Calculated properties

## rhombohedral BaBiO3 (space group R-3), Sr substituting for Bi (site 2 of 2), 1 in 8
PBEsol results
substitutional energy: -2.89 eV

## tetragonal Hf4CuP (space group P4/mcc, No. 124)
r2SCAN+SOC results
density of states within about 0.4 eV of the Fermi energy: 0.772 states/eV per atom

## orthorhombic CuGaO2 (space group Pna2_1, No. 33), Cd incorporated on the Cu sublattice (Cd_Cu), 1 in 8
r2SCAN results
cell length a: 5.479 Å
b lattice parameter: 6.635 Å
cell length c: 5.300 Å
average bond length at the dopant site (2 nearest neighbors): 2.210 Å
relative change in mean atomic volume: 2.205 %

## tetragonal Al3NP2 (space group P-4m2, No. 115), Si incorporated on the P sublattice (Si_P) (site 3 of 3), 1 in 16
HISS results
remark: doubtful
net magnetic moment of the simulation cell (spin only): 1 μ_B

## (11-20)-oriented trigonal CsCaSbCl6 surface (space group P312, No. 149), 14.0 Å film
optPBE-vdW results
ionization potential (IP): 6.88 eV

## orthorhombic YSc6N7 (space group Immm, No. 71), O incorporated on the N sublattice (O_N) (site 4 of 4), 1 in 14
r2SCAN+D3(BJ) results
substitutional energy: -3.07 eV

## IrNi2Sb6 (space group P-31m), (11-20) surface, 13.3 Å film
HISS results
density of states within about 0.2 eV of the Fermi energy: 0.304 states/eV per atom

## monoclinic In3Ga3P2Sb4 (space group Cm, No. 8), Cd incorporated on the In sublattice (Cd_In) (site 1 of 3), 1 in 9
LDA results
density of states within about 0.4 eV of the Fermi energy: 0.162 states/eV per atom